Calculated properties

a free-standing (-111) film of 10 cation layers cut from monoclinic (P21/c) HfO2, bare
functional: r2SCAN+rVV10
remark: not checked against measurements
mean cation Bader charge in cation layer 1 (counted from the surface, mean of both faces): 2.62 e
mean cation Bader charge in cation layer 2 (counted from the surface, mean of both faces): 2.66 e
mean cation Bader charge in cation layer 3 (counted from the surface, mean of both faces): 2.65 e
mean cation Bader charge in cation layer 4 (counted from the surface, mean of both faces): 2.66 e
mean cation Bader charge in cation layer 5 (counted from the surface, mean of both faces): 2.66 e

isolated slab with 6 metal-atom layers built from bulk P21/c Hf₀.₅Zr₀.₅O₂ in the (001) orientation, Hf and Zr alternating plane by plane, 1 surface O swapped one-for-one for NH on each side of a cell of area 27 Å²
functional: r2SCAN+rVV10
remark: not checked against measurements; sensitive to the arrangement of H
mean cation Bader charge in cation layer 1 (counted from the face with the higher vacuum level): 2.56 e
mean cation Bader charge in cation layer 2 (counted from the face with the higher vacuum level): 2.66 e
mean cation Bader charge in cation layer 3 (counted from the face with the higher vacuum level): 2.66 e
mean cation Bader charge in cation layer 4 (counted from the face with the higher vacuum level): 2.66 e
mean cation Bader charge in cation layer 5 (counted from the face with the higher vacuum level): 2.66 e
mean cation Bader charge in cation layer 6 (counted from the face with the higher vacuum level): 2.55 e